Calculated properties

| formula | system | functional | remark | ΔQ relative to Ni self-diffusion (ΔE$_m$ − E$_b$, vacancy mechanism, E$_b$ > 0 for attraction) [eV] |
|---|---|---|---|---|
| Sn substituting for Ni in amorphous Ni$_{60}$Nb$_{40}$ | mean across local environments, one per site | RPBE on r2SCAN geometries | the same calculation in r2SCAN missed its lab check; a learned potential made the glass; only 1 site gave a value; sites were chosen for an easy hop of the host's atom | -0.38 |